DFT results

scalar-relativistic ωB97M-V predicts that the chromium–technetium neutral-atom pair in isolation (lowest electronic state found, relative to the separate atoms) (remark: not checked against measurements) has a pair interaction energy at an interatomic distance of 0.25 Å of 10537.2 eV, a pair interaction energy at an interatomic distance of 0.3 Å of 6926.0 eV, a pair interaction energy at an interatomic distance of 0.35 Å of 4621.7 eV, a pair interaction energy at an interatomic distance of 0.4 Å of 3220.6 eV, a pair interaction energy at an interatomic distance of 0.45 Å of 2311.1 eV and a pair interaction energy at an interatomic distance of 0.5 Å of 1693.1 eV.
ωB97M-V//ωB97X-D3(BJ) predicts that gaseous Rh(NH2)(OAc)2 (name: bis(acetato)(amido)rhodium) has an energy change of the cation on relaxation from the neutral geometry of -0.65 eV and an anion relaxation energy, E(rearranged minimum) − E(neutral geometry) of -1.10 eV.
LAK on r2SCAN geometries gives a metal with a share of the trapped electrons at an O vacancy (charge 0) in amorphous 1:1:4 indium-gallium-zinc oxide (remark: such values missed their lab check; a learned potential made the glass) a mean abs(C_Q) of ⁶⁷Zn for 13 sites with Zn as that atom of 22.2 MHz, a minimum magnitude of the ⁶⁷Zn quadrupolar coupling constant C_Q over 13 sites where that atom is Zn of 5.3 MHz, a maximum magnitude of the ⁶⁷Zn quadrupolar coupling constant C_Q over 13 sites where that atom is Zn of 40.0 MHz and a 1σ dispersion in the magnitude of C_Q (e²qQ/h) for ⁶⁷Zn over 13 zinc sites of 10.9 MHz.
r2SCAN+rVV10 predicts that HF adsorbed on monolayer WS2 (freestanding) (coverage 0.72 per nm², intact) (remark: not checked against measurements) has an E_ads (negative for stable adsorption) of -0.15 eV.
DD-PBE0 on r2SCAN+rVV10 geometries predicts that perovskite LaLuO3 ((001) film at -3% biaxial strain, space group P21/m) (remark: not checked against measurements; 4f levels left out) has a theoretical E_gap of 6.86 eV.
HSE06 on r2SCAN geometries gives cubic SiC (3C, F-43m) with 6.25% of the silicon atoms replaced by gallium (3.0×10²¹ cm⁻³) (periodic array of neutral dopants, at the undoped r2SCAN lattice, no spin-orbit coupling) (remark: not checked against measurements) an impurity scattering potential for holes (rms matrix element times cell volume) at q = 1.02 Å⁻¹ and 0.17 eV from the valence band edge of 66 eV Å³.
r2SCAN with HSE06 band edges gives an interstitial Pd atom in MgO (space group Fm-3m) (remark: a lower state may be missing) a zero-phonon transition energy for electron capture by the q = +1 defect of 3.42 eV, a Franck-Condon shift d_FC for capture of an electron by a center of charge +1 of 1.22 eV, a ⟨ħω⟩ (e⁻ capture, initial q = +1) of 68 meV, a lower-bound estimate of the Huang–Rhys parameter S for electron trapping in charge state +1 of 18.0, a classical nonradiative multiphonon (NMP) barrier for electron capture in charge state +1 of 0.98 eV and a free-to-bound emission linewidth at 300 K (electron capture in charge state +1) of 0.73 eV.
r2SCAN+rVV10 on rev-vdW-DF2 geometries gives an ordered monolayer of the sulfonic acid C12H26O3S (R-SO3H → RSO3* + ½ H2, R = dodecyl) on clean W(110) (4.04 molecules per nm², 2 per cell) (remark: this kind of calculation missed its lab check; such changes were mostly too negative) a ΔWF upon coating of -3.42 eV.
LAK on r2SCAN geometries gives an O atom (bonded to 4 Ga; 2.96 Å from the defect) at interstitial H (charge -1; as a hydroxyl; nearest metals Ga at 2.4 Å, Ga at 2.4 Å, Ga at 2.5 Å, Ga at 2.8 Å and Ga at 3.2 Å) in amorphous Ga2O3 (remark: such values missed their lab check; a learned potential made the glass; metals trap two of the electrons, and in HSE06 such forms are almost never as stable as charge +1; includes a lasting rearrangement of the glass) a ¹⁷O quadrupolar coupling constant C_Q of -2.23 MHz.
r2SCAN+rVV10 predicts that oxygen-deficient, aluminum-doped ZrO2 in the tetragonal P42/nmc structure (compensating vacancies on 3.12% of O sites, dopants on 12.5% of cation sites and filling one by one the adjacent cation layers stacked along b of the polar cell) (stress-free, Zr28Al4O62 cell) (remark: this method missed its lab check) has a direction-averaged clamped-strain static permittivity of 35.1, a smallest principal component of the clamped static dielectric tensor of 22.8, a middle eigenvalue of the static dielectric tensor at fixed strain of 37.8 and a largest principal static ε_r at constant strain of 44.7.
rev-vdW-DF2 gives CFCO adsorbed on Rh(211) a sum of net atomic Bader charges over the adsorbate of -0.66 e, a work function change upon adsorption at one adsorbate per 1.07 nm² of 0.34 eV and a highest harmonic wavenumber of the adsorbate of 1304 cm^-1.
r²SCAN gives a Ga atom (with a share of the trapped electrons; neighbours O at 1.88, 1.90 and 1.98 Å; nearest metal Ga at 2.57 Å; 1.41 Å from the defect) at an O vacancy (charge 0; the missing O was bonded to 3 Ga; nearest metals Ga at 1.4 Å, Ga at 1.7 Å, Ga at 1.9 Å, Zn at 3.5 Å and Zn at 3.5 Å) in amorphous 1:3:2 indium-gallium-zinc oxide (remark: such values missed their lab check; a learned potential made the glass) a C_Q(⁷¹Ga) of 23.4 MHz and a η (EFG) of 0.44.
r2SCAN+rVV10 gives the reaction MoCl5 → MoCl5* (between the inhibitors) at a full inhibitor layer of ethanol (bound by EtOH → C2H5O* + ½ H2; 5.7 per nm²) on clean Ru(0001) (1.57 nm² cell) (remark: not checked against measurements; the inhibitors move aside, over an unknown barrier; the top may be a constrained point on the way into the layer) an energy of the transition state with respect to the separated reactants of -1.53 eV.
binary-encounter-Bethe (BEB) theory on Hartree-Fock orbitals with an ωB97M-V threshold gives gaseous SrMe (name: methylstrontium) (remark: not checked against measurements) a total electron-impact ionization cross section at the peak of 9.85 Å² and an electron energy at the peak of the ionisation cross section of 40 eV.
PBEsol gives Rh/Ta(110) (single adatom) (remark: the same calculation in r2SCAN+rVV10 missed its lab check on metal adatoms) an E_b of the adatom relative to the free atom (negative = bound) of -7.444 eV.
r2SCAN with a full core hole predicts that an O atom (of a hydroxyl; neighbours In at 2.16 Å (which has 5 O), In at 2.22 Å (6 O); H at 0.980 Å; 0.98 Å from the defect) at interstitial H (charge +1; as a hydroxyl; nearest metals Zn at 2.5 Å, In at 2.6 Å, In at 2.7 Å, In at 2.9 Å and In at 3.2 Å) in amorphous 2:1:1 indium-gallium-zinc oxide (1 eV broadening, energy scale calibrated to ZnO's measured peak) (remark: not checked against measurements; a learned potential made the glass) has an O K-edge XAS peak cross-section (1st of 3 peaks) of 1.26 Mb, a maximum cross-section σ_max of O K-edge absorption peak 2 of 3 of 0.65 Mb and a σ_abs at the 3rd of 3 O K-edge peaks of 0.38 Mb.
rev-vdW-DF2 gives the band of the skeletal bend at N bonded to two C and Hf (mixed with the Hf-N stretch of N bonded to two C and Hf; rock of CH3 bonded to N; one mode per cell) at the reacting site after the step O-H* + HfCp(NMe2)3 → O-Hf(C5H5)(NMe2)2* + HNMe2 on hydroxylated α-cristobalite SiO2(101) (single silanols, 4.9 OH/nm²) (1.6 nm² cell) (remark: not checked against measurements; the product may have lower forms) an out-of-plane IR intensity per cell of 0.2 km/mol.
harmonic transition-state theory on r2SCAN+rVV10//rev-vdW-DF2 predicts that the decomposition of adsorbed SiH2N(C(CH3)(NCH3))(CH3) to adsorbed SiHN(C(CH3)(NCH3))(CH3) and adsorbed H over Cu(111) (remark: the same calculation in rev-vdW-DF2 missed its lab check on barriers) has a log10 k_fwd (s⁻¹) at 200 °C of 8.9, a log10 k_fwd (s⁻¹) at 300 °C of 9.7, a log10 k_fwd (s⁻¹) at 400 °C of 10.2 and a 300 °C reverse rate constant per site at unit coverages, log10(k/s⁻¹) of 10.9.
r2SCAN+rVV10 gives ZB Al0.75Sc0.25N:Mg,O (4.17% of cations replaced by Mg, 4.17% of anions by O) (stress-free, one quasi-random Al34Sc12Mg2N46O2 cell) a Q_Bader(Al), mean of 2.48 e, a Q_Bader(Sc), mean of 1.87 e, a Q_Bader(Mg), mean of 1.69 e, a Q_Bader(N), mean of -2.33 e and a Q_Bader(O), mean of -1.59 e.
r2SCAN with a full core hole predicts that an O atom (neighbours Ga at 1.90 Å (which has 4 O), Zn at 1.96 Å (3 O), Zn at 2.03 Å (5 O), Zn at 2.07 Å (3 O); 2.93 Å from the defect) at an O vacancy (charge 0; the missing O was bonded to 1 Ga and 3 Zn; nearest metals Ga at 1.6 Å, Zn at 1.6 Å, Zn at 1.9 Å, Zn at 2.5 Å and Zn at 3.3 Å) in amorphous 1:3:6 indium-gallium-zinc oxide (1 eV broadening, energy scale calibrated to ZnO's measured peak) (remark: such values missed their lab check; a learned potential made the glass) has an O K-edge absorption onset at a cross section of 0.25 Mb of 532.33 eV, a center of mass of the O K-edge XAS spectrum between 528 and 548 eV of 538.89 eV, a position of the 1st of 3 absorption peaks at the O K edge of 534.3 eV, an O K-edge absorption peak energy (2nd of 3 peaks) of 537.6 eV and an O K-edge XAS peak energy E_peak (3rd of 3) of 546.1 eV.
ωB97M-V//ωB97X-D3(BJ) gives gaseous Mg(CF3)Cl (name: chloro(trifluoromethyl)magnesium) an energy change of the cation on relaxation from the neutral geometry of -1.10 eV and a negative-ion energy change on relaxing from the neutral's geometry of -0.70 eV.
r2SCAN-D4//ωB97X-D3(BJ) gives the gas-phase ion-pair formation e⁻ + LuBr2 → LuBr⁺ + Br⁻ + e⁻ (remark: not checked against measurements) an E_th (thermochemical, 0 K) of 7.69 eV.
r²SCAN predicts that an extra In atom in amorphous Ti42C17N41 (relaxed from the largest voids, mean over sites) (remark: a learned potential made the glass) has an electrons lost by In at its resting site (Bader analysis) of 0.73 e, a QTAIM atomic volume of In at the equilibrium position of 19.0 Å3, a local magnetic moment of In in the relaxed position of 0.0 μ_B and a relaxed NN distance around In of 2.28 angstrom.
r2SCAN+rVV10 gives one H atom on free-standing graphene with a single C vacancy (where it lands) a distance along the surface normal from the sheet mid-plane of 1.02 angstrom, a Bader charge q on the H atom of 0.08 e, a magnetic moment in the PAW sphere of H of 0.00 μB, a minimum guest-to-sheet hydrogen–carbon distance r_min of 1.07 angstrom, a maximum atomic displacement in the sheet of 0.77 angstrom and a total magnetic moment of 1 μ_B.